Calculated properties

## low quartz (SiO₂), substitutional boron on the silicon site adjacent to substitutional fluorine on the oxygen site, charge -1, spin 1/2, about C1 symmetry, nucleus: O with 2 Si at 1.61 Å, 3.62 Å from the atom with the most spin
PBEsol on HSE06 geometries results
remark: this charge is never the stable one
isotropic ¹⁷O hyperfine coupling a: -5.94 MHz
axial ¹⁷O hyperfine coupling b (A∥ = a + 2b): -0.60 MHz
quadrupole coupling eQVzz/h of ¹⁷O: -5.18 MHz
net spin on the atom (in its Voronoi cell): 0.012 electrons

## monoclinic HfO₂, substitutional carbon on the oxygen site adjacent to substitutional fluorine on the oxygen site, charge +2, spin 1/2, on the O site with 3 Hf at a mean 2.08 Å and the O site with 3 Hf at a mean 2.08 Å, about C1 symmetry, nucleus: O with 1 C at 1.45 Å and 3 Hf at 2.20 to 2.21 Å, 1.45 Å from the atom with the most spin
DFT-HSE06 results
isotropic ¹⁷O hyperfine coupling a: -11.5 MHz
axial ¹⁷O hyperfine coupling b (A∥ = a + 2b): -12.4 MHz
quadrupole coupling eQVzz/h of ¹⁷O: -7.25 MHz
field-gradient asymmetry η: 0.43
net spin on the atom (in its Voronoi cell): 0.075 electrons
net s spin on the atom (in its PAW sphere): 0.001 electrons

## alpha-Al2O3 [R-3c], Cl on O's site next to a vacancy of Al, charge -1, spin 1/2, about C1 symmetry, nucleus: O with 4 Al at 1.85 to 2.08 Å, 2.31 Å from the atom with the most spin
DD-PBE0 on HSE06 geometries results
isotropic ¹⁷O hyperfine coupling a: -30.8 MHz
axial ¹⁷O hyperfine coupling b (A∥ = a + 2b): -18.1 MHz
quadrupole coupling eQVzz/h of ¹⁷O: 3.01 MHz
net spin on the atom (in its Voronoi cell): 0.101 electrons